Computed values

When Ge on Si's site next to a vacancy of Si in diamond cubic Si (Fd-3m) (charge +1, spin 1/2, about Cs symmetry, nucleus: Si with 3 Si at 2.34 Å, with the most spin) is calculated with r2SCAN on HSE06 geometries (remark: sensitive to the k-mesh), the net spin on the atom (in its Voronoi cell) is 0.524 electrons.